Formula	Symmetry	Case	Method	Remark	Result
monoclinic (P21/c) ZrO2 with La on 12.5% of the cation sites and W on 6.25% of the cation sites	-	stress-free, one quasi-random Zr26La4W2O64 cell	HSE06 on r²SCAN+rVV10 geometries	not checked against measurements; the monoclinic phase is strongly distorted	calculated band gap E_g (counting any defect levels) 4.22 eV
TiTaN2	I41/amd	O migration by the interstitial mechanism, on the way O takes a site of N and pushes that atom out, in the fastest direction, along [001], under 1 bar each of H2O and H2, as if the solution stayed dilute and no compound formed	r²SCAN + harmonic transition-state theory	not checked against measurements; the real crystal is probably full of vacancies, unlike this ideal one; one saddle of the network is mostly a move of host atoms, with an assumed prefactor	log₁₀ of the permeability Φ (atoms m⁻¹ s⁻¹) at 100 °C -35.2; log₁₀ of the permeability Φ (atoms m⁻¹ s⁻¹) at 400 °C -10.6; log₁₀ of the permeability Φ (atoms m⁻¹ s⁻¹) at 800 °C 0.9
AlN (aluminum nitride)	P6₃mc	germanium on the aluminum sublattice at a threading mixed dislocation with b = 1/3⟨11-23⟩, b = 1/3⟨11-23⟩, line direction [0001], slip plane (11̄00), lowest-energy core found, one defect every 10.0 Å along the line	r2SCAN	this method missed its lab check in Si; may not be converged with the cell's size	defect–dislocation binding energy for q = +1, positive for attraction 0.53 eV; defect–dislocation binding energy for q = 0, positive for attraction 2.67 eV; defect–dislocation binding energy for q = -1, positive for attraction 4.06 eV
ordered AlSb₀.₅As₀.₅	P4̄m2	Sr at the Al position (Sr_Al), chemically ordered alloy, elemental reservoirs (Δμ_i = 0 for all species)	r²SCAN+rVV10 with HSE06 band edges	not converged with the cell's size; not checked against measurements	formation energy (E_F = E_g/2) 0.64 eV; ground-state defect charge for E_F − E_V = E_g/2 -1 e
CH3CH2I adsorbed on Mo(110) precovered with 2.3 (EtCp) per nm²	-	1.75 nm² cell	RPBE//rev-vdW-DF2	the same calculation in rev-vdW-DF2 missed its lab check on clean surfaces; the clean surface's cell may differ in width	E_ads − E_ads(clean surface), positive if weaker 1.10 eV
Rh(CO) adsorbed on the Rh (100) facet	-	-	rev-vdW-DF2	-	minimum Rh(ads)-Rh(surf) bond distance 2.54 Å; minimum adsorbate–surface C–Rh distance 2.09 Å; internal Rh-C bond length of the adsorbate 2.00 Å; internal C-O bond length of the adsorbate 1.20 Å
InF3(01-12)	-	ligand transfer F* + BCl3 → Cl* + BFCl2, which hands Cl to a top In atom (originally bonded to 6 F), 1.17 nm² cell	r²SCAN+rVV10	this method missed its lab check on barriers; a lower path may exist; a more strongly bound state lies off this path; the saddle may be that of another motion	max_(i<j) (E_j − E_i) along the reaction path, including desorption 0.33 eV
ordered In₀.₂₅Al₀.₇₅P	P4̄3m	Cr at the In position (Cr_In), chemically ordered alloy, elemental reservoirs (Δμ_i = 0 for all species)	r²SCAN with HSE06 band edges	not checked against measurements	formation energy (E_F = E_g/2) 1.20 eV; ground-state defect charge for E_F − E_V = E_g/2 0.00 e
diamond cubic silicon	-	complex formed by a substitutional Au impurity and a substitutional Ga impurity (Au_Si–Ga_Si), total magnetic moment 1 μB for q = +1 and 2 μB for q = 0	HSE06	the spin is unsure; such values missed their lab check	FWHM at 0 K of the luminescence from electron capture by a centre of charge +1 0.09 eV; 0 K emission peak width (FWHM) for capture of a VBM hole by the 0 charge state 0.07 eV
a 4-atom Sn cluster on α-cristobalite SiO2(101) with 2.4 OSiMe3 and 2.4 OH per nm²	-	unreacted with the surface	HSE06+D3(BJ)//r²SCAN+rVV10	the same calculation in r2SCAN+rVV10 missed its lab check; may include a change of the surface itself	total energy difference, heaped or upright configuration minus flat-lying configuration -0.20 eV
CH₃CCH on Si/Ti-terminated Ti₅Si₃(0001)	-	-	optB88-vdW//rev-vdW-DF2	the same calculation in rev-vdW-DF2 missed its lab check; the program warned about an electronic state	energy of adsorption (negative = exothermic) -4.18 eV; formation energy w.r.t. CH₄(g) + H₂(g) 0.59 eV
cubic Y2O3	Ia-3	vacancy of O next to a vacancy of Y, charge 0, spin 1/2, on the Y site with 6 O at a mean 2.28 Å, about C1 symmetry, nucleus: O with 3 Y at 2.18 to 2.21 Å, 3.18 Å from the atom with the most spin	r²SCAN on HSE06 geometries	this charge is never the stable one; in a test radical the isotropic part was over 25% off the all-electron value	a_iso(¹⁷O) -7.83 MHz; uniaxial hyperfine constant b of the oxygen-17 nucleus (A∥ = a + 2b) -7.63 MHz
Re adatom on a free-standing 1H-NbS₂ monolayer with a V_S2 column vacancy (top and bottom S of the same column missing)	-	-	rev-vdW-DF2	the same calculation in r2SCAN+rVV10 missed its lab check	E_ads at the most favorable site, referenced to the isolated atom, positive for binding 6.77 eV; energy at the top of the pass-through barrier, relative to the atom far from the sheet -4.73 eV; formation energy at the most stable site, referenced to bulk Re 1.31 eV; formation energy of the pass-through transition state, referenced to bulk Re 3.35 eV; relative energy of the deepest site (zero: adatom on pristine sheet) -0.06 eV; saddle-point energy for permeation through the sheet, relative to an adatom on the pristine sheet 1.98 eV
ZrI₃* → ZrI₂* + I* step on Al-terminated D0₂₃-ZrAl₃(110)	-	-	harmonic transition-state theory on RPBE//rev-vdW-DF2	-	lg(k_fwd/s⁻¹) at 200 °C 9.7; lg(k_fwd/s⁻¹) at 300 °C 10.1; lg(k_fwd/s⁻¹) at 400 °C 10.4; 300 °C reverse rate constant per site at unit coverages, log10(k/s⁻¹) 6.3
baddeleyite-type hafnia	-	complex formed by C at the O position and La at the Hf position (C_O–La_Hf), charge 0, spin 1/2, on the O site with 4 Hf at a mean 2.20 Å, about C1 symmetry, nucleus: La with 6 O at 2.24 to 2.45 Å and 1 C at 2.56 Å, part of the defect, 2.56 Å from the atom with the most spin	HSE06	the isotropic part lacks core polarization	isotropic part of the ¹³⁹La hyperfine tensor 5.36 MHz; anisotropic HF constant b of ¹³⁹La (defined by A∥ = a + 2b) 18.6 MHz
Si on Hf's site near the interface of HfO2 on Si(001)	-	3.6 Å into the amorphous HfO2 from interface 1, the upper (001) face of Si against HfO2, at a site bonded to 8 O	HISS	one site in one model; shallow levels aren't counted; includes a wider rearrangement of the stack	stable charge state throughout the Si band gap 0.00 e